Computed values

Q: What does derived from AMSET without the carriers' screening of phonons (r2SCAN's bands fitted to HSE06's, with spin-orbit coupling), and from the phonons' Boltzmann equation (r2SCAN+rVV10) give for ordered CdSe1.5S0.5 (P21, no. 4) (temperature: 300)?
A: The peak p-type ZT at 600 K with the lattice thermal conductivity scaled from 300 K is 0.8.

Q: What does r2SCAN+rVV10 give for HfSe2S (P21/m) (temperature: 300)?
A: The largest principal value of the r2SCAN BTE lattice thermal conductivity tensor at 300 K is 3.58 W/mK, the r2SCAN-BTE orientationally averaged lattice thermal conductivity at 300 K in the isotopically pure limit is 2.03 W/mK, the four-phonon contribution to the total scattering rate of heat-carrying phonons at 300 K (BTE, r2SCAN) is 23.2 % and the cutoff MFP giving half of the total lattice thermal conductivity at 300 K by the BTE with the r2SCAN meta-GGA is 5.8 nm.

Q: What does r2SCAN give for Co7As (P-6m2)?
A: The shear modulus is 69 GPa and the Young modulus is 185 GPa.

Task: estimate the r2SCAN+rVV10 result for Ba4Bi2Te (I-42d, no. 122).
Answer: mass density 6.20 g cm⁻³, E_compound − E_competing phases -44 meV per atom and cohesive energy (E_coh) 3.85 eV per atom